DFT results

| Formula | Symmetry | Case | Theory | Remark | Result |
|---|---|---|---|---|---|
| orthorhombic lutetium(III) sulfide | Pnma | using the Bi2S3 cell parameters | rev-vdW-DF2 | - | hole conductivity effective mass (directional harmonic mean) 1.575 m_e |
| K2GeClBr5 | I4mm | - | hybrid DFT (HSE06) | doubtful | hole conductivity effective mass (directional harmonic mean) 1.122 m_e |
| tetragonal Pb4Hf3O10 | I4/mmm | - | DFT (r2SCAN) | - | hole conductivity effective mass (directional harmonic mean) 0.633 m_e |
| monoclinic Al4N3P | Cm | - | DFT (r2SCAN) | - | hole conductivity effective mass (directional harmonic mean) 0.401 m_e; median optical transition energy E_med 7.255 eV |
| triclinic Ga2Si4O11 | P-1 | using the Al2Si4O11 cell parameters | rev-vdW-DF2 | doubtful | hole conductivity effective mass (directional harmonic mean) 5.023 m_e |
| tetragonal NaGaS2 | I-42d | using the AgGaS2 cell parameters | DFT (PBEsol) | doubtful | hole conductivity effective mass (directional harmonic mean) 0.733 m_e |
| triclinic ZrS2I2 | P-1 | - | DFT (LDA) | - | hole conductivity effective mass (directional harmonic mean) 1.522 m_e |
| monoclinic sulphur | P2_1/c | (010) plane strained biaxially by +2% | rev-vdW-DF2 | doubtful | hole conductivity effective mass (directional harmonic mean) 1.485 m_e |
| Mg2Hg3ZnS6 | P3m1 | - | mBJ | - | hole conductivity effective mass (directional harmonic mean) 0.568 m_e |
| tetragonal germanium oxide | I4/m | - | optPBE-vdW | doubtful | hole conductivity effective mass (directional harmonic mean) 6.003 m_e |
| cubic Si3Bi4 | P-43m | - | DFT (r2SCAN) | doubtful: the gap is so narrow that the bands may be inverted | hole conductivity effective mass (directional harmonic mean) 0.280 m_e |
| rhombohedral Pb3Sn2O7 | R-3c | - | DFT (LDA) | - | hole conductivity effective mass (directional harmonic mean) 3.054 m_e |